DFT results

[r²SCAN] TmWC2 (thulium tungsten carbide) (Pnma, no. 62): bulk resistivity times mean free path along the axis where the product is largest = 31.3 ×10⁻¹⁶ Ω m²
[r²SCAN] Mg2Ti3VS8 (Cm): bulk resistivity times mean free path along the axis where the product is largest = 367 ×10⁻¹⁶ Ω m², transport spin polarization = 100 %
[r²SCAN] Zr2Co15Ni2 intermetallic (R-3m, no. 166): bulk resistivity times mean free path along the axis where the product is largest = 17.5 ×10⁻¹⁶ Ω m², transport spin polarization = 71 %
[r²SCAN] HfCu4Zn4 intermetallic (I4/mmm, no. 139): bulk resistivity times mean free path along the axis where the product is largest = 18.6 ×10⁻¹⁶ Ω m²
[r²SCAN] TiNbSnC (titanium niobium tin carbide) (P63mc, no. 186): bulk resistivity times mean free path along the axis where the product is largest = 29.9 ×10⁻¹⁶ Ω m²
[r²SCAN] LaHgGe (lanthanum mercury germanide) (C2/m, no. 12): bulk resistivity times mean free path along the axis where the product is largest = 34.9 ×10⁻¹⁶ Ω m²
[r²SCAN] Co3Ni4Ir2 intermetallic (C2/m, no. 12): bulk resistivity times mean free path along the axis where the product is largest = 12.1 ×10⁻¹⁶ Ω m², transport spin polarization = 44 %
[r²SCAN] Ba4InBi intermetallic (C2/c, no. 15): bulk resistivity times mean free path along the axis where the product is largest = 129 ×10⁻¹⁶ Ω m², transport spin polarization = 11 %
[r²SCAN] LaYAu2 intermetallic (Amm2, no. 38): bulk resistivity times mean free path along the axis where the product is largest = 20.5 ×10⁻¹⁶ Ω m²
[r²SCAN] Zr3Ru2RhGa3 intermetallic (P-62m, no. 189): bulk resistivity times mean free path along the axis where the product is largest = 20.8 ×10⁻¹⁶ Ω m²
[r²SCAN] Li5Mg2Ag5 intermetallic (C2/m, no. 12): bulk resistivity times mean free path along the axis where the product is largest = 14.5 ×10⁻¹⁶ Ω m²
[r²SCAN] Mn2Ni9Sn intermetallic (P4/mmm, no. 123): bulk resistivity times mean free path along the axis where the product is largest = 14.0 ×10⁻¹⁶ Ω m², transport spin polarization = 64 %
[r²SCAN] Fe3Ni12Pt intermetallic (P4/mmm, no. 123): bulk resistivity times mean free path along the axis where the product is largest = 12.1 ×10⁻¹⁶ Ω m², transport spin polarization = 71 %
[r²SCAN] Ni2Pt6Al intermetallic (C2/m, no. 12): bulk resistivity times mean free path along the axis where the product is largest = 16.4 ×10⁻¹⁶ Ω m², transport spin polarization = 26 %
[r²SCAN] Ru6Al5Si (ruthenium aluminum silicide) (Cmmm, no. 65): bulk resistivity times mean free path along the axis where the product is largest = 8.44 ×10⁻¹⁶ Ω m²
[r²SCAN] MgFe2B4 (magnesium iron boride) (Immm, no. 71): bulk resistivity times mean free path along the axis where the product is largest = 80.9 ×10⁻¹⁶ Ω m²
[r²SCAN] Sr3CuAu (C2/m): bulk resistivity times mean free path along the axis where the product is largest = 37.4 ×10⁻¹⁶ Ω m²
[r²SCAN] Y5Zn2Ga intermetallic (I4/mcm, no. 140): bulk resistivity times mean free path along the axis where the product is largest = 53.0 ×10⁻¹⁶ Ω m², transport spin polarization = -19 %
[r²SCAN] ZrCu2 intermetallic (Cmcm, no. 63): bulk resistivity times mean free path along the axis where the product is largest = 86.3 ×10⁻¹⁶ Ω m²
[r²SCAN] Sc3Zn3Al2 intermetallic (Cmcm, no. 63): bulk resistivity times mean free path along the axis where the product is largest = 22.1 ×10⁻¹⁶ Ω m², transport spin polarization = 7 %
[r2SCAN+rVV10] NbTe3 (niobium telluride) (P21/m, no. 11): bulk resistivity times mean free path along the axis where the product is largest = 377 ×10⁻¹⁶ Ω m²
[r²SCAN] Nb3Ni3Rh2 intermetallic (Pmmm, no. 47): bulk resistivity times mean free path along the axis where the product is largest = 12.3 ×10⁻¹⁶ Ω m²
[r²SCAN] Rb2Mg5Pb3 intermetallic (I4/mmm, no. 139): bulk resistivity times mean free path along the axis where the product is largest = 540 ×10⁻¹⁶ Ω m²
[r²SCAN] NiPSe (P21/c, no. 14): bulk resistivity times mean free path along the axis where the product is largest = 29.2 ×10⁻¹⁶ Ω m²
[r²SCAN] Pd3AuO6 (palladium gold oxide) (Cmmm, no. 65): bulk resistivity times mean free path along the axis where the product is largest = 37.6 ×10⁻¹⁶ Ω m²
[r²SCAN] CuS (P63mc): bulk resistivity times mean free path along the axis where the product is largest = 9.60 ×10⁻¹⁶ Ω m²
[r²SCAN] TaRh5In4 intermetallic (P4/mmm, no. 123): bulk resistivity times mean free path along the axis where the product is largest = 15.1 ×10⁻¹⁶ Ω m²
[r²SCAN] PtIn2 (C2/m): bulk resistivity times mean free path along the axis where the product is largest = 20.6 ×10⁻¹⁶ Ω m²
[r²SCAN] SrPdAuGa2 intermetallic (P4/nmm, no. 129): bulk resistivity times mean free path along the axis where the product is largest = 31.7 ×10⁻¹⁶ Ω m²
[r2SCAN+rVV10] AgSe2 (silver selenide) (C2/m, no. 12): bulk resistivity times mean free path along the axis where the product is largest = 222 ×10⁻¹⁶ Ω m²
[r²SCAN] Pd2Cu13 intermetallic (P-1, no. 2): bulk resistivity times mean free path along the axis where the product is largest = 9.08 ×10⁻¹⁶ Ω m²
[r²SCAN] TiTa (P21/m): bulk resistivity times mean free path along the axis where the product is largest = 15.0 ×10⁻¹⁶ Ω m², transport spin polarization = 7 %